* LuTeF in #63: PET-MAD-S 1.6+D3(BJ) (machine-learned potential) (remark: without LO-TO splitting) highest zone-center phonon 454 cm⁻¹